Formula, Case, Method, Remark, Segregation energy relative to a substitutional site in bulk Rh (negative = favorable segregation) [eV]
"S at the Rh(111)‖3C-SiC(111) coincidence interface, SiC being Si-terminated", "lowest-energy interstitial position, area per solute 0.75 nm², commensurate at 4:3 surface cells, twist angle of 30°, in-plane strains of 0.7% and 0.7% in SiC", r2SCAN, "not checked against measurements; an idealized interface, with no sites tried inside the SiC", -0.08
fcc Rh Σ3(112)[1-10] symmetrical tilt grain boundary with Mo solute, "most open Rh substitutional site, solute coverage 1/0.71 nm⁻²", r2SCAN, this method missed its lab check, 0.26